We ran r2SCAN+rVV10 on monolayer MoTe2 contacted by Ti(11-20) (remark: the sheet didn't stay whole) and found that its unrelaxed work of adhesion is 2.599 J/m2, its interlayer spacing at the contact is 2.124 Å, its contact work function is 3.268 eV and its vacuum level shift on adding the 2D layer is 1.216 eV. We ran r2SCAN+rVV10 with HSE06 band edges on Fe(110) on top of Ga2O3(11−20) (corundum structure) and found that its n-type SBH is 0.80 eV. We ran r2SCAN+rVV10 with HSE06 band edges on monoclinic AlGa3N4(010) [wurtzite (11-20)] on cubic CuBr(110) and found that its VBM of AlGa3N4 relative to CuBr is -1.24 eV and its CBM of AlGa3N4 relative to CuBr is 0.30 eV. When monoclinic V2O5(001) on chalcopyrite AgGaTe2(101) is calculated with r2SCAN+rVV10 with HSE06 band edges, the VBM of V2O5 relative to AgGaTe2 is -2.60 eV and the CBM of V2O5 relative to AgGaTe2 is -0.82 eV. When Pt substituting for Ti at the C54-TiSi2(311)/Si(111) interface (1.3×10¹⁴ cm⁻²) is calculated with r2SCAN (remark: another sort of site lies lower; an idealized interface; this method failed its lab check), the n-type Schottky barrier ΦBn is 0.32 eV and the SBH for holes is 0.46 eV. When Si(001)/WSi2(110) heterointerface with Sn atoms occupying Si sites (1.12×10¹⁴ cm⁻²) is calculated with HSE06 (remark: an idealized interface; the same calculation in r2SCAN failed its lab check), the n-type Schottky barrier ΦBn is 0.79 eV and the SBH for holes is 0.36 eV. We ran r2SCAN+rVV10 with HSE06 band edges on Pnma TiSi(210) on P42/nmc HgI2(001) (remark: this method failed a lab check: a barrier's change between two metals on one substrate) and found that its n-type SBH is 0.49 eV and its p-type SBH is 1.28 eV. We ran r2SCAN+rVV10 on P6/mmm YSi2(10-11) on Pbca HfO2(010) (remark: this method failed a lab check: work of separation) and found that its work of separation is 1.69 J/m2.